First-principles data

With TPSS, we obtain for CsRbMg2P2 in P4mm, tetragonal (remark: doubtful: it includes the strain energy of another functional's geometry) a mixing enthalpy with respect to P4/nmm CsMgP and P4/nmm RbMgP of 3.255 meV per atom.

Calculations on Cs3RbMg4P4 in I4mm, tetragonal with DFT (LDA) (remark: doubtful: it includes the strain energy of another functional's geometry) yield a mixing enthalpy with respect to P4/nmm CsMgP and P4/nmm RbMgP of 2.710 meV per atom.